tin germanide Sn3Ge5 (space group I-42m, #121)
functional: LDA
DOS within ~0.4 eV of E_F: 0.454 states/eV per atom
maximum zone-centre vibrational frequency of the computational cell: 185.1 cm^-1

Ru2NiPtO8 (space group Immm), on the lattice of Ru2PdPtO8
functional: r²SCAN
DOS within ~0.4 eV of E_F: 0.457 states/eV per atom
DOS spin polarization near E_F: 11.73 %
largest local spin magnetic moment μ_spin: 1.556 μB

Hf2SiAsTe2 (space group P-4m2, #115)
functional: HSE06+D3(BJ)
DOS within ~0.4 eV of E_F: 0.201 states/eV per atom

tantalum niobium tin sulfide Ta2NbSnS8 (space group Pmm2, #25), using the Ta2NbVS8 cell parameters
functional: TM
DOS within ~0.4 eV of E_F: 0.498 states/eV per atom

Zr2HfNbSe8 (space group C2/m), +1% biaxial strain in the (100) plane
functional: r²SCAN+rVV10
DOS within ~0.4 eV of E_F: 0.344 states/eV per atom
strain energy: 1.341 meV/atom
half-trace of the in-plane stress tensor (compression negative): 0.854 GPa

MoSnS3Se (space group C2/m, #12), using the ZrSnS3Se cell parameters
functional: r²SCAN
DOS within ~0.4 eV of E_F: 0.545 states/eV per atom

Mo3PtS7Te (space group P3m1, #156)
functional: rVV10
DOS within ~0.4 eV of E_F: 0.297 states/eV per atom

potassium gold bromide K2AuBr4 (space group P4/mmm, #123)
functional: HSE
remark: doubtful: a missing or small moment may come from starting with too little spin, or none
DOS within ~0.4 eV of E_F: 0.295 states/eV per atom

Nb4VCrC2N4 (space group Cm, #8), -3% biaxial strain parallel to (100)
functional: r²SCAN
DOS within ~0.4 eV of E_F: 0.340 states/eV per atom
strain energy: 43.30 meV/atom
half-trace of the in-plane stress tensor (compression negative): -23.63 GPa

intermetallic Ti2WAl3 (space group P2/m, #10)
functional: AM05
DOS within ~0.4 eV of E_F: 0.593 states/eV per atom

chromium vanadium scandium nitride CrV2ScN (space group P4/mmm, #123)
functional: GGA-PBEsol
DOS within ~0.4 eV of E_F: 1.042 states/eV per atom
maximum zone-centre vibrational frequency of the computational cell: 668.0 cm^-1

intermetallic Zn3Al (space group P-1, #2)
functional: HSE
DOS within ~0.4 eV of E_F: 0.256 states/eV per atom

intermetallic Mg2CdNd (space group Fm-3m, #225)
functional: PBEsol+SOC
DOS within ~0.4 eV of E_F: 1.766 states/eV per atom
largest local spin magnetic moment μ_spin: 3.163 μB
largest orbital moment magnitude on any atom: 2.621 μB
enthalpy of mixing ΔH_mix from the Fm-3m end members Mg3Nd and Cd3Nd: -0.358 meV/atom

rhenium platinum molybdenum sulfide RePtMo2S8 (space group P-6m2, #187)
functional: BEEF-vdW
DOS within ~0.4 eV of E_F: 0.466 states/eV per atom
DOS spin polarization near E_F: 8.91 %
largest local spin magnetic moment μ_spin: 0.418 μB

intermetallic MnVCo6Ga4 (space group C2/m, #12)
functional: GGA-PBEsol
DOS within ~0.4 eV of E_F: 0.643 states/eV per atom
DOS spin polarization near E_F: 30.58 %
largest local spin magnetic moment μ_spin: 2.892 μB

lead germanide PbGe5 (space group P63mc, #186)
functional: GGA-PBEsol
DOS within ~0.4 eV of E_F: 0.211 states/eV per atom
G_Hill: 28.52 GPa
Young's modulus (Voigt–Reuss–Hill average): 73.09 GPa
elastic stiffness coefficient c11: 92.91 GPa
elastic stiffness coefficient c12: 35.58 GPa
elastic stiffness coefficient c13: 33.96 GPa

ZrPdSi (space group P-6m2)
functional: HSE
DOS within ~0.4 eV of E_F: 0.353 states/eV per atom
G_Hill: 74.21 GPa
Young's modulus (Voigt–Reuss–Hill average): 193.6 GPa
elastic stiffness coefficient c11: 301.7 GPa
elastic stiffness coefficient c12: 127.0 GPa
elastic stiffness coefficient c13: 127.5 GPa

zirconium titanium vanadium carbide Zr3TiV2C6 (space group P3m1, #156)
functional: optPBE-vdW
DOS within ~0.4 eV of E_F: 0.372 states/eV per atom

scandium niobium tin germanide Sc4Nb4Sn3Ge (space group I4mm, #107)
functional: GGA-PBEsol
DOS within ~0.4 eV of E_F: 0.794 states/eV per atom

In4Al2N5Sb (space group P3m1)
functional: mTASK
remark: doubtful
DOS within ~0.4 eV of E_F: 0.109 states/eV per atom

WS2O (space group P6/mmm, #191)
functional: GGA-PBEsol
DOS within ~0.4 eV of E_F: 0.373 states/eV per atom
G_Hill: 64.20 GPa
Young's modulus (Voigt–Reuss–Hill average): 159.5 GPa
elastic stiffness coefficient c11: 191.9 GPa
elastic stiffness coefficient c12: 47.42 GPa
elastic stiffness coefficient c13: 20.10 GPa

intermetallic Nb5Mo (space group Cmmm, #65)
functional: r²SCAN+D3(BJ)-ATM
DOS within ~0.4 eV of E_F: 1.156 states/eV per atom

titanium aluminum nitride Ti3AlN (space group P4/mbm, #127), using the Ti3GaN cell parameters
functional: HSE
DOS within ~0.4 eV of E_F: 0.536 states/eV per atom

Re9C2N (space group P-62m, #189)
functional: r²SCAN+rVV10
DOS within ~0.4 eV of E_F: 0.400 states/eV per atom